Q: What does r²SCAN + SOC give for LuAlB4 (Cmmm) (r2SCAN structure, axes c < a < b)?
A: The Fermi velocity averaged over the Fermi surface is 8.51 ×10⁵ m/s.

Task: estimate the r²SCAN + SOC result for GePdY (Imm2) (r2SCAN-optimized geometry with lattice parameters a < c < b).
Answer: Fermi velocity averaged over the Fermi surface 4.89 ×10⁵ m/s

Q: What does r²SCAN + SOC give for GePdTi (P-62m) (r2SCAN lattice parameters and atomic positions)?
A: The Fermi velocity averaged over the Fermi surface is 2.35 ×10⁵ m/s.

Task: estimate the GGA-PBEsol result for Pd5Al3 (Pbam) (r2SCAN structure, axes c < a < b).
Answer: Fermi velocity averaged over the Fermi surface 4.91 ×10⁵ m/s

Q: What does GGA-PBEsol give for 1T-CNb2S2 (P-3m1) (r2SCAN lattice parameters and atomic positions) (remark: without dispersion, so weakly bound layers or chains may lie too far apart)?
A: The Fermi velocity averaged over the Fermi surface is 5.70 ×10⁵ m/s.

Q: What does GGA-PBEsol give for CuSb3Zr5 (P63/mcm) (r2SCAN lattice parameters and atomic positions)?
A: The Fermi velocity averaged over the Fermi surface is 3.75 ×10⁵ m/s.

Q: What does r²SCAN give for Sn2YZn (P4/nmm) (r2SCAN lattice parameters and atomic positions)?
A: The Fermi velocity averaged over the Fermi surface is 8.54 ×10⁵ m/s.

Task: estimate the r²SCAN + SOC result for BaPbZn (P63/mmc) (r2SCAN lattice parameters and atomic positions).
Answer: Fermi velocity averaged over the Fermi surface 3.54 ×10⁵ m/s

Q: What does GGA-PBEsol give for hcp Mg (P63/mmc) (r2SCAN structure)?
A: The Fermi velocity averaged over the Fermi surface is 11.5 ×10⁵ m/s.

Task: estimate the r²SCAN + SOC result for BaGe3 (P63/mmc) (r2SCAN lattice parameters and atomic positions).
Answer: Fermi velocity averaged over the Fermi surface 11.5 ×10⁵ m/s

Q: What does GGA-PBEsol give for GeNiPt2 (Fmmm) (r²SCAN geometry, a < b < c setting)?
A: The Fermi velocity averaged over the Fermi surface is 2.73 ×10⁵ m/s.

Q: What does r²SCAN + SOC give for AuLi2Tl (F-43m) (r2SCAN lattice parameters and atomic positions) (remark: the lattice has imaginary phonons at 295 K in one or more functionals)?
A: The Fermi velocity averaged over the Fermi surface is 10.6 ×10⁵ m/s.